Computed values

La8SbP3Te4 (R-3m) by r2SCAN+rVV10 → unscreened free-electron (Drude) plasma energy 2.95 eV, smallest eigenvalue of the unscreened plasma frequency tensor 2.43 eV, lowest volume plasmon energy E_p 1.39 eV, transparency window width above the plasmon energy 0.00 eV, α_s (opaque sample) 65 %, T_lum (film thickness 10 nm) 59 %